| crystal | space group | theory | result |
|---|---|---|---|
| HeCs2PdI6 | Fm-3m | r2SCAN+rVV10 | net magnetic moment μ 0.00 Bohr magnetons per atom |
| BiInSe2S | R3m | hybrid DFT (HSE06) | calculated minimum vertical gap between the valence and conduction bands 1.32 eV |